First-principles data

## AlGaCu2S4 (I-4)
r²SCAN results
n (E ⊥ c): 2.586
refractive index for light polarized along the c axis: 2.570

## GaCuTeS (Cc)
r²SCAN results
index of refraction (polarization at polar angle 68° from z, azimuth 0° from x): 3.094
refractive index for polarisation parallel to the b-axis: 3.106
index of refraction (polarization at polar angle 22° from z, azimuth 180° from x): 3.156

## BeHgS2 (I-42d)
r²SCAN results
n (E ⊥ c): 2.633
refractive index for light polarized along the c axis: 2.482

## wurtzite indium phosphide (P6_3mc)
r²SCAN results
n (E ⊥ c): 3.031
refractive index for light polarized along the c axis: 3.073
measured: InP (F-43m): refractive index = 3.37

## Ag5LaF8 (I-4m2)
r²SCAN results
n (E ⊥ c): 1.817
refractive index for light polarized along the c axis: 1.811

## BaGeSe2 (Pmc2_1)
r²SCAN results
refractive index for light polarized along the a axis: 3.265
refractive index for polarisation parallel to the b-axis: 2.709
refractive index for light polarized along the c axis: 2.659

## Ga2Te2Se (Cc)
r²SCAN results
index of refraction (polarization at polar angle 85° from z, azimuth 180° from x): 2.873
refractive index for polarisation parallel to the b-axis: 2.916
index of refraction (polarization at polar angle 5° from z, azimuth 0° from x): 3.027

## Zn2TeS (P-4m2)
r²SCAN results
n (E ⊥ c): 2.595
refractive index for light polarized along the c axis: 2.591

## TaSm3O7 (C222_1)
r²SCAN results
refractive index for light polarized along the a axis: 2.083
refractive index for polarisation parallel to the b-axis: 2.090
refractive index for light polarized along the c axis: 2.051

## MgLaON (Pca2_1)
r²SCAN results
refractive index for light polarized along the a axis: 2.366
refractive index for polarisation parallel to the b-axis: 2.166
refractive index for light polarized along the c axis: 2.340

## AlCdAgTe3 (Cm)
r²SCAN results
refractive index for polarisation parallel to the b-axis: 2.757
index of refraction (polarization at polar angle 65° from z, azimuth 0° from x): 2.775
refractive index for light polarized along the c axis: 2.794

## Nb4CaO11 (P6_322)
r²SCAN results
n (E ⊥ c): 2.324
refractive index for light polarized along the c axis: 2.395